First-principles data

HSE06 on r2SCAN+rVV10 geometries predicts that polar orthorhombic (Pca21) Hf0.5Zr0.5O2 with Y on 12.5% of the cation sites and compensating vacancies on 3.12% of the O sites (clamped to the polar phase's (111) plane at -2% biaxial strain, in its own lowest orientation, one quasi-random Hf14Zr14Y4O62 cell) (remark: not checked against measurements) has a HOMO energy relative to the polar Pca2_1 film, anion-aligned of 0.00 eV and a conduction band minimum relative to that of the polar Pca21 film (aligned at the anions) of 0.00 eV.